First-principles data

1. Zn2NBr (#33), P_{N}, 1/8 substitution: r2SCAN cell parameter a 6.312 Å, lattice parameter b 7.682 Å, c lattice constant 6.171 Å, average distance from the impurity site to the 4 nearest atoms 2.231 Å, atomic volume change ΔΩ/Ω_0 3.709 %
2. Sb4SeTe5 (#8), S_{Te} (site 3 of 5), 1/15 substitution: rVV10 cell parameter a 7.503 Å, lattice parameter b 4.330 Å, c lattice constant 20.25 Å, average distance from the impurity site to the 6 nearest atoms 3.113 Å, atomic volume change ΔΩ/Ω_0 -1.408 %
3. MgZnO2 (#21), Al_{Zn} (site 2 of 2), 1/12 substitution: WC (remark: doubtful: it includes the strain energy of another functional's geometry) energy of substitution -2.37 eV
4. MgHfZn11 (#2), Ag_{Zn} (site 5 of 7), 1/22 substitution: HISS D(E) averaged from about 0.4 eV below to about 0.4 eV above E_F 0.193 states/eV per atom
5. GaBNP (#26), Ge_{B}, 1/8 substitution: r2SCAN cell parameter a 3.280 Å, lattice parameter b 5.819 Å, c lattice constant 5.148 Å, average distance from the impurity site to the 2 nearest atoms 1.901 Å, atomic volume change ΔΩ/Ω_0 4.033 %
6. Zr4CoP (#124): r2SCAN cell parameter a 6.380 Å, c lattice constant 5.465 Å
7. lanthanum cobaltite (#62): HSE06 calculated E_g 2.67 eV [expt.: LaCoO3 (perovskite, R-3c): band gap 0.5 eV (low-spin state, t2g to eg gap)]
8. Rb2MgHF3, film, in (100) orientation,, approximately 10 Å in thickness, {100}-oriented in the parent tetragonal frame, cesium in place of the outermost rubidium: HSEsol VBM depth below vacuum 4.91 eV
9. NaLuPo2 (#166): r2SCAN ΔE_f -1.23 eV/atom
10. Ni2Cu7 (P-31m), neutral Ni-on-Cu antisite (next to 6 Cu and 6 Ni), 27-atom cell, Ni-rich: PBEsol E_f -0.02 eV
11. La18Ir3Co2Ni (#2): HSE06 (remark: doubtful: it includes the strain energy of another functional's geometry) alloy formation enthalpy from the R-3 parent compounds La6IrCo and La6IrNi -0.975 meV per atom
12. LaFeCoB2 (#119), Co_{B}⁰, 25-atom supercell, referenced to the pure elements: PBEsol E_f 2.29 eV
13. La2RhPtP2 (P-6m2), (11-20) surface, 8.3 Å film: PBEsol WF 3.74 eV
14. BaCaMg4Au6 (#139): PET-OMat-S (machine-learned potential) cell volume per atom 21.3 Å^3/atom
15. NbFeCo4 (#216), Fe_{Nb}⁰, 24-atom supercell, referenced to the pure elements: MACE-MPA-0 (machine-learned potential) E_f 1.53 eV
16. Mg3Y3Cu2Ga (#157): HSE06 D(E) averaged from about 0.4 eV below to about 0.4 eV above E_F 0.580 states/eV per atom